Simulation summary

Crystal; Symmetry; Case; Functional; Total spin magnetic moment of the cell [μB]; Maximum spin magnetic moment on a single atom [μB]
CrSr2O4Cl; No. 57; neutral O vacancy (site 2 of 2), 32 atoms per supercell; r²SCAN+rVV10; 6; 1.865
Al6P5As; No. 25; neutral P vacancy (site 2 of 3), 24 atoms per supercell; DFT-LDA; 0.943; 0.056